Computed values

Task: estimate the DFT-HSE06 result for Sr3(AsO4)2 [R-3m].
Answer: computed Eg^dir 6.27 eV

Q: What does DFT-r2SCAN give for hexagonal PdScB [P6̄2m]?
A: The shear elastic modulus is 70 GPa and the E-modulus is 181 GPa.

Q: What does optB86b-vdW give for SiC2F8 [C2]?
A: The net spin moment is 0.0 μ_B/atom.

Task: estimate the DFT-r2SCAN result for hexagonal Al₂Ni₂ScSi [P6/mmm].
Answer: ΔEf -0.7 eV/atom

Q: What does HSE06+D3 give for orthorhombic N₃Cl [Pbcm]?
A: The computed Eg^dir is 3.84 eV, the crystal density is 1.57 g/cc and the energy above the lowest-energy combination of other phases is 853 meV per atom.

Q: What does DFT-r2SCAN give for orthorhombic SnSrO₂ [Pca2₁]?
A: The computed band gap is 2.0 eV.

Q: What does r2SCAN+rVV10 give for monoclinic LaGeP₂ [P2₁/m]?
A: The volume is 22 Å3/atom.

Task: estimate the DFT-HSE06 result for Cs2PbO3 [Cmcm].
Answer: computed Eg^dir 2.97 eV

Q: What does DFT-r2SCAN give for hexagonal Co₃C₂ [P6₃/mmc]?
A: The volume is 11 Å3/atom.

Task: estimate the r2SCAN+U result for rhombohedral VFeO₃ [R3c].
Answer: crystal density 5.06 g/cc and energy above the lowest-energy combination of other phases 16 meV per atom

Q: What does PBEsol+DMFT at 600 K, paramagnetic give for triclinic NiAl₃O₈H₄ [P1̄] (double counting: following, kelvin: 600)?
A: The paramagnetic DMFT band gap is 0.9 eV, the largest long-lived local moment along one axis in paramagnetic DMFT is 1.00 Bohr magnetons and the largest instantaneous local magnetic moment along one axis from DMFT is 1.34 Bohr magnetons.

Task: estimate the r2SCAN+rVV10 result for the (100) surface of Tl2Re3Cl18 [P1] (remark: may be polar).
Answer: specific surface energy 0.2 J m⁻²

Q: What does r2SCAN+rVV10 give for monoclinic SnGd₂O₄ [P2₁/c]?
A: The ΔEf is -3.0 eV/atom.

Q: What does DFT-r2SCAN give for the (113) surface of Mn2IrAl [P4/mmm]?
A: The specific surface energy is 1.9 J m⁻².

Task: estimate the DFT-r2SCAN result for orthorhombic Ni₈Co [Cmcm].
Answer: shear elastic modulus 90 GPa and E-modulus 237 GPa

Task: estimate the DFT-r2SCAN result for monoclinic Mo₃TiB₈ [P2₁/m].
Answer: crystal density 6.60 g/cc, energy above the lowest-energy combination of other phases 29 meV per atom, cohesive energy 6.51 eV/atom and total DOS at the Fermi energy 0.32 per eV per atom